First-principles data

tetragonal Sb₂O₂Te [I4/mmm] by rMS-RPBEl -> enthalpy of formation -0.64 eV/atom
orthorhombic Ba₅SrZrO₈ [Immm] by r2SCAN+D3(BJ) -> enthalpy of formation -3.06 eV/atom
trigonal TiPtS₂Se₂ [P3̄m1] by HSE06+D3(BJ) -> enthalpy of formation -0.91 eV/atom
monoclinic Cu₂Ge₄Sb₅As [Cm] by r2SCAN+SOC -> enthalpy of formation 0.05 eV/atom
tetragonal Hf₃Ni₂Ga [P4/mmm] by BEEF-vdW -> enthalpy of formation -0.40 eV/atom
orthorhombic BaYAuTe₃ [Cmcm] by r2SCAN -> enthalpy of formation -1.47 eV/atom
Na6Al2As3P [Cm] by r2SCAN -> enthalpy of formation -0.66 eV/atom
HRhS2 [Pmn21] by PET-OMAD-S+D3(BJ) (machine-learned potential) -> enthalpy of formation -0.46 eV/atom
tetragonal HfTe₄ [P4/mcc] by vdW-DF-cx -> enthalpy of formation -0.48 eV/atom
tetragonal BaZn₄Si₃ [P4/mmm] by PET-OMat-S (machine-learned potential) -> enthalpy of formation -0.16 eV/atom
PtPdAl2 [Fm-3m] by vdW-DF-cx -> enthalpy of formation -0.91 eV/atom
CsGaPH [P3m1] by PBEsol -> enthalpy of formation -0.38 eV/atom
Mg3Rh2Ir [Cmmm] by AM05 -> enthalpy of formation -0.28 eV/atom
tetragonal Ca₄ZnO₅ [I4] by r2SCAN -> enthalpy of formation -2.84 eV/atom
tetragonal Mg₃BeP₂O [P4/mmm] by HSE06 -> enthalpy of formation -0.88 eV/atom
trigonal Mg₂Al₂Se₃Te₂ [P3̄m1] by vdW-DF3-opt2 -> enthalpy of formation -0.90 eV/atom